Simulation summary

[r²SCAN+rVV10] USc3K3Te8 in R-3m: spontaneous magnetization = 0.045 T